DFT results

Crystal & Symmetry & Case & Theory & Remark & Result \\
\hline
C$_{5}$Si$_{2}$TiW$_{2}$ & No. 160 & - & vdW-DF3-opt1 & - & near-Fermi-level density of states (DOS, window half-width ≈ 0.4 eV) 0.408 states/eV per atom \\
In$_{2}$MoO$_{8}$Te(010) slab & No. 65 & 6.9 Å film & PBEsol & - & surface energy per unit area 0.26 J/m^2 \\
BiF$_{6}$In & No. 148 & - & LDA & - & harmonic mean of the directional hole effective masses 1.279 m0 \\
CdCu$_{2}$Yb$_{5}$ & No. 69 & Lu replacing Yb (3-fold site), 1 in 20 & HSE06 & doubtful: it includes the strain energy of another functional's geometry & ΔE$_{sub}$ 0.11 eV \\
BaRh$_{4}$Si$_{4}$ & No. 87 & As replacing Si, 1 in 12 & r²SCAN & - & near-Fermi-level density of states (DOS, window half-width ≈ 0.4 eV) 0.308 states/eV per atom \\
Pd3Rh4PtAg4 & Cm & - & MACE-MPA-0 (machine-learned potential) & - & enthalpy of formation 0.10 eV atom⁻¹ \\
BaF$_{8}$Sr$_{2}$Zn & No. 10 & - & HSEsol & - & calculated maximum bandgap in the neighbourhood of the Fermi energy 7.355 eV; calculated occupied-unoccupied gap 7.355 eV \\
La3AuAl3Si2 & P-62m & - & r²SCAN & - & near-Fermi-level density of states (DOS, window half-width ≈ 0.2 eV) 0.448 states/eV per atom \\
Nb2Sn3S6Se4 & Cm & sheet, 1 layer & r2SCAN+D3(BJ) & - & valence band maximum below the vacuum level 5.68 eV \\
chalcopyrite cadmium germanium arsenide & - & Ga replacing Cd, 1 in 8 & r2SCAN+SOC & doubtful: it includes the strain energy of another functional's geometry & ΔE$_{sub}$ 0.39 eV \\
Hf$_{2}$Ni$_{2}$Ti & No. 12 & Pd replacing Ni, 1 in 14 & r²SCAN & doubtful: the cells may differ in a second way, such as a distortion that only some of them made, so their differences needn't come from the stated change & near-Fermi-level density of states (DOS, window half-width ≈ 0.4 eV) 1.002 states/eV per atom \\
ordered Mg$_{0.125}$Zn$_{0.875}$S$_{0.125}$Se$_{0.875}$ & No. 8 & - & r2SCAN+rVV10 & doubtful: it includes the strain energy of another functional's geometry & enthalpy of formation -0.92 eV atom⁻¹ \\